Computed values

Within r²SCAN, ZnO (wurtzite), Cd content 8.33% of cation sites ((0001) film at +2% biaxial strain, one quasi-random Zn44Cd4O48 cell, single domain) (remark: not checked against measurements) is found to have a piezoelectric constant e33 of 1.62 C/m², a piezoelectric constant e31 of -0.48 C/m², a piezoelectric constant e15 of -0.42 C/m² and a piezoelectric constant e31,f of a clamped film of -1.47 C/m².

polar orthorhombic (Pca21) Hf0.25Zr0.75O2 with Si on 3.12% of the cation sites (stress-free, one quasi-random Zr24Hf7SiO64 cell, single domain, axis 1 the long one and 3 along the polarization as counted from fluorite) was studied in GGA-PBEsol (remark: not checked against measurements), where its piezoelectric constant e33 equals -1.61 C/m², its piezoelectric constant e31 equals -1.85 C/m², its piezoelectric constant e32 equals -1.72 C/m², its piezoelectric constant e15 equals -0.37 C/m² and its piezoelectric constant e24 equals 0.98 C/m².

polar orthorhombic (Pca21) ZrO2 with Sn on 6.25% of the cation sites ((001) film at +2% biaxial strain, one quasi-random Zr30Sn2O64 cell, single domain, axis 1 the long one and 3 along the polarization as counted from fluorite) was studied in GGA-PBEsol (remark: not checked against measurements), where its piezoelectric constant e33 equals -2.35 C/m², its piezoelectric constant e31 equals -3.34 C/m², its piezoelectric constant e32 equals -2.27 C/m², its piezoelectric constant e15 equals -0.58 C/m² and its piezoelectric constant e24 equals 0.56 C/m².

polar orthorhombic (Pca21) HfO2 with Sr on 6.25% of the cation sites and Ta on 12.5% of the cation sites (stress-free, one quasi-random Hf26Ta4Sr2O64 cell, single domain, axis 1 the long one and 3 along the polarization as counted from fluorite) was studied in HSE (remark: not checked against measurements), where its piezoelectric constant e33 equals -1.29 C/m², its piezoelectric constant e31 equals -2.74 C/m², its piezoelectric constant e32 equals -1.72 C/m², its piezoelectric constant e15 equals -0.35 C/m² and its piezoelectric constant e24 equals 0.63 C/m².

Within DFT-LDA, polar Pca2₁ HfO2 containing Li on 6.25% of cation sites together with compensating O-site vacancies on 4.69% of O sites (stress-free, one quasi-random Hf30Li2O61 cell, single domain, axis 1 the long one and 3 along the polarization as counted from fluorite) (remark: not checked against measurements) is found to have a piezoelectric constant e33 of -0.38 C/m², a piezoelectric constant e31 of 0.64 C/m², a piezoelectric constant e32 of -0.96 C/m², a piezoelectric constant e15 of 0.23 C/m² and a piezoelectric constant e24 of 0.85 C/m².

Within HSE, polar orthorhombic (Pca21) ZrO2 with Ca on 3.12% of the cation sites and W on 3.12% of the cation sites (stress-free, one quasi-random Zr30CaWO64 cell, single domain, axis 1 the long one and 3 along the polarization as counted from fluorite) (remark: not checked against measurements) is found to have a piezoelectric constant e33 of -1.66 C/m², a piezoelectric constant e31 of -2.77 C/m², a piezoelectric constant e32 of -2.01 C/m², a piezoelectric constant e15 of -0.42 C/m² and a piezoelectric constant e24 of 0.62 C/m².

Within r²SCAN, Zr-doped wurtzite ZnO with Zr on 4.17% of cation sites and charge-compensating vacancies on 4.17% of cation sites (stress-free, one quasi-random Zn44Zr2O48 cell, single domain) (remark: not checked against measurements) is found to have a piezoelectric constant e33 of 1.05 C/m², a piezoelectric constant e31 of -0.59 C/m², a piezoelectric constant e15 of -0.46 C/m² and a piezoelectric constant e31,f of a clamped film of -1.23 C/m².

Within HSE, polar orthorhombic (Pca21) ZrO2 with Ge on 3.12% of the cation sites and Sn on 3.12% of the cation sites (stress-free, one quasi-random Zr30GeSnO64 cell, single domain, axis 1 the long one and 3 along the polarization as counted from fluorite) (remark: not checked against measurements) is found to have a piezoelectric constant e33 of -1.74 C/m², a piezoelectric constant e31 of -2.72 C/m², a piezoelectric constant e32 of -2.02 C/m², a piezoelectric constant e15 of -0.47 C/m² and a piezoelectric constant e24 of 0.77 C/m².

polar Pca2₁ HfO2 containing Ba on 6.25% of cation sites together with compensating O-site vacancies on 3.12% of O sites ((001) film at -2% biaxial strain, one quasi-random Hf30Ba2O62 cell, single domain, axis 1 the long one and 3 along the polarization as counted from fluorite) was studied in r2SCAN+rVV10 (remark: not checked against measurements), where its piezoelectric constant e33 equals -0.95 C/m², its piezoelectric constant e31 equals -0.93 C/m², its piezoelectric constant e32 equals -1.78 C/m², its piezoelectric constant e15 equals -0.10 C/m² and its piezoelectric constant e24 equals 0.55 C/m².